[r2SCAN] IrAl (CsCl prototype), Σ5 (310)[001] symmetric tilt GB, Cu on Ir site, on an Ir site at a distance of 2.1 Å from the grain boundary plane, 1 solute atom per 0.85 nm² of boundary (remark: not checked against measurements): segregation energy from a substitutional site in bulk IrAl (negative if bound) = 0.09 eV
[r2SCAN] Cl substituting for Al at the metastable form of the coincidence interface of IrAl(110) with O-terminated α-quartz SiO2(0001), substituting for Al 0.6 Å from the interface plane, one solute atom per 1.27 nm², matched at 10:6 surface cells, rotated by 0°, SiO2 strained by 1.4% and -0.6% (remark: not checked against measurements; an idealized interface, with no sites tried inside the SiO2; the partner has distorted; the clean interface may be only metastable; the host has moments that may be an artifact; the solute relaxes over 1 Å off that site): segregation energy from a substitutional site in bulk IrAl (negative if bound) = -3.38 eV